First-principles data

* silicon (100) surface in the 2×1 reconstruction with one fluorine atom at each end of every dimer, etch step (*Si)2SnF2 + HF(g) → (*Si)SnF3 + *SiH (HF breaking the Sn-Si back bond; once the site has reacted with 1 F2; Sn in place of the reacting Si atom), 1.18 nm² cell: rev-vdW-DF2//r2SCAN+rVV10 (remark: not checked against measurements) energy change on adsorption of the intact reactant (negative if bound) -0.38 eV, reaction energy ΔEr (product relative to isolated reactants) -0.11 eV
* α-cristobalite SiO₂(101) surface with a single-silanol density of 4.9 nm⁻², reaction O-GaEt2* + H2O → O-GaEt(OH)* + C2H6 (co-reactant's ligand exchange; following O-H* + GaEt3 → O-GaEt2* + C2H6; the grafted Ga is bonded to one O and one OH of the surface), 1.63 nm² cell: ωB97M-V//r2SCAN+rVV10 (remark: not checked against measurements) energy of adsorption before reaction, with negative values for bound states -0.84 eV, energy of reaction between isolated reactants and isolated products -0.57 eV, E_rxn at the most stable site found (separated products vs. separated reactants) -1.09 eV, E(adsorbed products) − E(separated reactants), before desorption -0.77 eV, ΔE_des of the gaseous product 0.20 eV